Computed values

Na3Sr3SbAs2 in P-62m, #189 | r²SCAN+SOC | hole-band spin splitting 0.00 meV | SOC-induced conduction-band spin splitting 0.00 meV
Y2Ni3Cu4 in Fmmm | r2SCAN | Y 4d PDOS at E_F (states/eV/Y atom) 0.77 | Ni 3d PDOS at E_F (states/eV/Ni atom) 0.65 | Cu 3d PDOS at E_F (states/eV/Cu atom) 0.11
Mg2HfFeRh4 in P4/mmm, #123 | r2SCAN | m(Hf) -0.10 μ_B | m(Fe) 3.48 μ_B | m(Rh) 0.34 μ_B
K2LiSnCl5 in Cmc21, #36 | r²SCAN+rVV10 | K 3p electron count per atom (filled states) 6.0 | barycentre of the filled part of the K 3p band referenced to the valence band edge E_v -12.10 eV | Sn 5s electron count per atom (filled states) 1.9 | barycentre of the filled part of the Sn 5s band referenced to the valence band edge E_v -4.49 eV | Sn 5p electron count per atom (filled states) 1.4 | Cl 3p electron count per atom (filled states) 5.6
Rb5Au4 in P21/c, #14 | r2SCAN | N(E_F) 0.50 per eV per atom
BiRhTiO6 in P312, #149 | r2SCAN | free-carrier plasma frequency 1.22 eV | √⟨v_F²⟩ 1.58 ×10⁵ m/s | λ × ρ_0 63.0 ×10⁻¹⁶ Ω m² | plasma frequency along the direction where it is lowest 1.12 eV | ħω_p (max) 1.40 eV | resistivity × MFP along the best axis 45.3 ×10⁻¹⁶ Ω m²
C7H6CoN4 in C2/c, #15 | HSE06 | theoretical smallest direct gap 4.13 eV
TiCrAs in Pnma, #62 | r2SCAN | cell volume per atom 14.9 Å^3/atom
KMnS2 in C2/c, #15 | r2SCAN | closest Mn–S contact distance 2.27 Å | closest K–S contact distance 3.23 Å
C7H18N2O6 in P21, #4 | r²SCAN+rVV10 | average electron effective mass 44.00 m_0
NaTl3Pa2S6 in C2/m, #12 | r²SCAN+rVV10 | net magnetic moment μ 0.00 μB/atom
Sc2Nb3Si4 in Pnma, #62 | r2SCAN | formation enthalpy -0.87 eV/atom